Calculated properties

formula	system	functional	remark	result
N on O's site in amorphous In-Ga-Zn oxide (In:Ga:Zn = 3:1:2)	at an O site originally bonded to Zn at 1.93 Å, Zn at 1.94 Å, In at 2.05 Å, Fermi level at the conduction band minimum, against ½N2 and ½O2	DD-PBE0	a learned potential made the glass; not checked against measurements, and a related check on crystals missed; one site in one model	formation energy (charge +1) 5.82 eV; formation energy (charge -1) 4.00 eV
CH3C(CH)NC adsorbed on Co/Si-terminated CoSi(100)	-	RPBE//rev-vdW-DF2	the same calculation in rev-vdW-DF2 missed its lab check	formation energy (against CH4(g), NH3(g) and H2(g)) 6.18 eV
tmm adsorbed on Ru(10-15)	tmm: trimethylenemethane	optB88-vdW//rev-vdW-DF2	the same calculation in rev-vdW-DF2 missed its lab check	formation energy (against CH4(g) and H2(g)) 1.92 eV
MoBr2 adsorbed on Mo(110) precovered with 23.2 B per nm²	1.12 nm² cell	r2SCAN+rVV10//rev-vdW-DF2	the same calculation in rev-vdW-DF2 missed its lab check on clean surfaces	formation energy (against Mo(s), HBr(g) and H2(g)) -4.00 eV; change in adsorption energy from the clean surface (positive if weaker) -0.55 eV
Ti(CH3)CpCl2 adsorbed on Al-terminated γ-TiAl(110)	-	optB88-vdW//rev-vdW-DF2	the same calculation in rev-vdW-DF2 missed its lab check	formation energy (against Ti(s), CH4(g), HCl(g) and H2(g)) 1.58 eV
cyclo[C(CHC)CHCHCHCH]* on Ni(111)	-	RPBE//rev-vdW-DF2	the same calculation in rev-vdW-DF2 missed its lab check	formation energy (against CH4(g) and H2(g)) 9.54 eV
V_OH defect (one H inside an O vacancy) in a-In-Ga-Zn-O with In:Ga:Zn = 1:1:4	mean over 3 sites with 4 Zn around the site, Fermi level at the conduction band minimum, against ½O2 and ½H2	HSE	a learned potential made the glass; not checked against measurements	formation energy (charge +1) 3.06 eV
SiF3* on TiSi2(131) (C54 phase, Si/Ti termination, cell with a < b < c)	-	rev-vdW-DF2	this method missed its lab check	formation energy (against HF(g), SiH4(g) and H2(g)) -5.14 eV
interstitial O in amorphous In-Ga-Zn oxide (In:Ga:Zn = 1:3:6)	at a site where it rests at charge 0 as a peroxide ion, with O bonded to Ga at 1.93 Å, Ga at 1.95 Å, and O bonded to Zn at 1.97 Å, Zn at 2.05 Å, Fermi level at the conduction band minimum, against ½O2	DD-PBE0	a learned potential made the glass; not checked against measurements, and a related check on crystals missed; one site in one model	formation energy (charge 0) 0.97 eV; formation energy (charge -2) -2.39 eV
atomic O adsorbed on Ir(111) precovered with 2.9 PF3 per nm²	1.03 nm² cell	rev-vdW-DF2	this method missed its lab check on clean surfaces	formation energy (against H2O(g) and H2(g)) 0.52 eV; change in adsorption energy from the clean surface (positive if weaker) 0.08 eV
CH3N(C)CH2CNC adsorbed on Co(0001)	-	RPBE//rev-vdW-DF2	the same calculation in rev-vdW-DF2 missed its lab check	formation energy (against CH4(g), NH3(g) and H2(g)) 9.26 eV
CH2C(N)N adsorbed on Ni/Si-terminated NiSi(111)	-	r2SCAN+rVV10//rev-vdW-DF2	the same calculation in rev-vdW-DF2 missed its lab check	formation energy (against CH4(g), NH3(g) and H2(g)) 2.28 eV
interstitially incorporated H close to where the SiO2 film meets the 4H-SiC(1-100) substrate	5.6 Å into the amorphous SiO2 from interface 2, bonded to 1 O at charge +1, bonded to 1 Si at charge -1, Fermi level at the VBM of 4H-SiC, against H2 molecules	HISS	one site in one model; not checked against measurements	formation energy (charge +1) -0.95 eV; formation energy (charge -1) 4.24 eV
single N-for-O substitution in an amorphous InGaZnO4 model obtained by cooling at 270 K ps⁻¹	Fermi level at E_c, reference states 1/2 N2 and 1/2 O2, first shell of the O site before defect formation: Ga 1.90 Å, Zn 1.98 Å, Zn 2.05 Å, In 2.19 Å	HSE	a learned potential made the glass; not checked against measurements, and a related check on crystals missed; one site in one model	formation energy (charge +1) 5.57 eV; formation energy (charge -1) 3.93 eV
Ta(C2H5)Cl4* on Al-terminated Al3Ta(110)	-	r2SCAN+rVV10//rev-vdW-DF2	the same calculation in rev-vdW-DF2 missed its lab check	formation energy (against Ta(s), CH4(g), HCl(g) and H2(g)) -4.01 eV
BBB* on Al-terminated Al3Ti(110)	-	r2SCAN+rVV10//rev-vdW-DF2	the same calculation in rev-vdW-DF2 missed its lab check; the surface itself rearranges	formation energy (against BH3(g) and H2(g)) -1.78 eV
N on O's site in amorphous In-Ga-Zn oxide (In:Ga:Zn = 3:1:1)	at an O site originally bonded to Ga at 1.85 Å, Ga at 1.95 Å, In at 2.16 Å, Fermi level at the conduction band minimum, against ½N2 and ½O2	DD-PBE0	a learned potential made the glass; not checked against measurements, and a related check on crystals missed; a single hole may be bound too weakly; one site in one model	formation energy (charge 0) 4.29 eV
N-doped amorphous In-Zn-O (one N_O, In:Zn = 2:1)	at an O site with original Zn–O bonds of 1.94 and 2.03 Å and In–O bonds of 2.19 and 2.20 Å, E_F at the CBM, referenced to ½N2 and ½O2	DD-PBE0	a learned potential made the glass; not checked against measurements, and a related check on crystals missed; one site in one model	formation energy (charge +1) 5.50 eV; formation energy (charge -1) 3.97 eV
Al(acac)Cl adsorbed on Al/Sc-terminated Al3Sc(111)	acac: acetylacetonate	RPBE//rev-vdW-DF2	the same calculation in rev-vdW-DF2 missed its lab check; some starts fell apart, so it may be short-lived	formation energy (against Al(s), CH4(g), H2O(g), HCl(g) and H2(g)) 3.49 eV
fluorine substituting for oxygen in amorphous indium gallium zinc oxide (In:Ga:Zn = 10:1:1)	at an O site originally bonded to In at 2.08 Å, Zn at 2.09 Å, In at 2.11 Å, In at 2.52 Å, Fermi level at the conduction band minimum, against ½F2 and ½O2	HISS	a learned potential made the glass; not checked against measurements; one site in one model; may include the glass's own relaxation; the ion has left its site, so it's more like an interstitial near a neutral vacancy	formation energy (charge -1) 0.37 eV
O vacancy near an interface of the Hf0.5Zr0.5O2/SiO2/Si(001) stack	0.9 Å into the amorphous Hf0.5Zr0.5O2 from interface 3, the second interface of SiO2 with Hf0.5Zr0.5O2, at a site bonded to 1 Si + 2 Zr, Fermi level at the VBM of Si, against O2 molecules	HISS	one site in one model; not checked against measurements	formation energy (charge +1) 6.45 eV; formation energy (charge 0) 6.36 eV; formation energy (charge -1) 7.91 eV
an N vacancy near the interface of Si3N4 on the polar faces of Al0.25Ga0.75N	5.8 Å into the Al0.25Ga0.75N from interface 2, the N face, (000-1), of Al0.25Ga0.75N against Si3N4, at a site bonded to 2 Al + 2 Ga, Fermi level at the VBM of Al0.25Ga0.75N, against N2 molecules	r²SCAN	one site in one model; not checked against measurements	formation energy (charge +3) 1.05 eV; formation energy (charge +2) 1.34 eV; formation energy (charge +1) 1.73 eV; formation energy (charge 0) 4.75 eV
CH on the mixed nitrogen/titanium-terminated TiN (100) surface	-	r2SCAN+rVV10//rev-vdW-DF2	the same calculation in rev-vdW-DF2 missed its lab check	formation energy (against CH4(g) and H2(g)) 2.51 eV
interstitial O in amorphous In-Zn oxide (In:Zn = 1:1)	at a site where it rests at charge 0 as a peroxide ion, with O bonded to Zn at 2.16 Å, In at 2.18 Å, In at 2.30 Å, and O bonded to Zn at 2.16 Å, In at 2.16 Å, In at 2.39 Å, Fermi level at the conduction band minimum, against ½O2	r²SCAN	a learned potential made the glass; not checked against measurements, and a related check on crystals missed; one site in one model	formation energy (charge 0) 0.75 eV; formation energy (charge -2) -0.41 eV